Formula; Symmetry; Functional; Result
CoCr3P6Te2O24; P1; r2SCAN+U; "B/G ratio 1.45; longitudinal sound velocity 5.38 km/s; transverse speed of sound 3.23 km/s; average sound speed v_avg 3.57 km/s; characteristic Debye temperature Θ 457 K; κ_min 1.2 W/m-K"
AcCa2KSe4; No. 10; DFT-HSE06; calculated bandgap 2.2 eV
NbS3; P21/c; r2SCAN+rVV10; "Nb 4d orbital occupancy per atom 4.0; barycentre of the filled part of the Nb 4d band referenced to the valence band edge Ev -3.41 eV; S 3p orbital occupancy per atom 4.3; barycentre of the filled part of the S 3p band referenced to the valence band edge Ev -4.22 eV"
ScTaO4; C2/c; DFT-HSE06; calculated bandgap 5.4 eV